rSCAN gives TaNb2C3 (P-62c) (remark: doubtful: it includes the strain energy of another functional's geometry) a ΔH_mix relative to TaC (P-62m) and NbC (P-62m) of -15.13 meV atom⁻¹.